Calculated properties

## GaAgTeSe in I2₁2₁2₁, no. 24
HSE06 results
computed band gap: 1.32 eV

## BaTe2 in I4/mcm, (112) surface
r2SCAN results
surface formation energy: 0.38 J/m^2

## C₆H₃N₂SBr in P1̄, no. 2
HSE06 results
computed band gap: 3.25 eV

## potassium cobalt selenide (KCo₂Se₃) in Cmcm, no. 63
r2SCANh results
calculated density: 4.32 g/cm³
decomposition energy (negative if stable): 139 meV per atom

## Ba-Pd compound BaPd₅ in P6/mmm, no. 191
r2SCAN results
computed band gap: 0.00 eV

## MnP₃O₉ in Cc, no. 9
derived from the RPA on the spins' coupling (on r2SCAN+U's orbitals) results
remark: too small to rank the orders
E_FM − E_AFM for the lowest antiparallel configuration (RPA): 0.6 meV per magnetic atom

## Ca-Ag-Al compound CaAg₉Al₂ in I4₁/amd, no. 141
r2SCAN results
calculated density: 7.89 g/cm³
decomposition energy (negative if stable): 39 meV per atom
E_coh: 3.03 eV atom⁻¹
total DOS at the Fermi energy: 0.29 per eV per atom

## Gd(C6H4O3N)(SO4)·2H2O in P-1
r2SCAN+rVV10 results
remark: the magnetic order is undecided
largest local moment: 6.89 μ_B
μ_0M: 0.30 T
energy of the lowest non-ferromagnetic order relative to the ferromagnetic state: 0.0 meV per magnetic atom

## Y-Pt-Zn compound Y₂PtZn in P2₁/m, no. 11
r2SCAN results
volume per atom: 22.6 Å3/atom

## ferroelectric NbLiO₃
r2SCAN results
net magnetization: 0.00 Bohr magnetons per atom

## BaMg2O3 in Immm, (010) surface
r2SCAN results
surface formation energy: 1.02 J/m^2

## BaBS₃ in P2₁/c, no. 14
the RPA on formation and cohesion (on r2SCAN's orbitals) results
RPA-calculated E_form: -1.29 eV atom⁻¹
RPA atomization energy per atom: 4.41 eV atom⁻¹